compound  symmetry  theory  result
Br6Cu2Rh  C2/m, #12  r2SCAN+U+rVV10  minimum copper–bromine bond distance d_min 2.49 Å; minimum rhodium–bromine bond distance d_min 2.49 Å
BaCdSbI  R-3m  r2SCAN+rVV10  minimum cadmium–antimony bond distance d_min 2.92 Å; minimum barium–iodine bond distance d_min 3.40 Å